Simulation summary

crystal; case; theory; remark; Bader charge transfer from defect to electrode, in electrons gained by the electrode; shortest bond distance from the Cl atom, to a neighboring Ru [angstrom]; net Bader charge of the Cl atom [e]
Cl_i in an Ru(0001)/a-HfO2/Ru(0001) stack; 1.8 Å from the electrode's outer plane at interface 1, 10.5×10¹³ per cm²; r2SCAN meta-GGA; one site in one model; -0.41; 2.380; -0.48